Computed values

Compound, Symmetry, Functional, N-site bond length averaged over the 4 nearest neighbours [Å]
In3AlN2As2, C2, r2SCAN, 2.136
Al3In2N4Sb, "Cm, no. 8", r2SCAN, 2.047